Task: estimate the LAK result for KNaSnPbBr6 (R3) (remark: doubtful: it includes the strain energy of another functional's geometry).
Answer: energy of mixing ΔE_mix (reference states: KNaPb2Br6 and KNaSn2Br6, both in space group R3) 7.339 meV atom⁻¹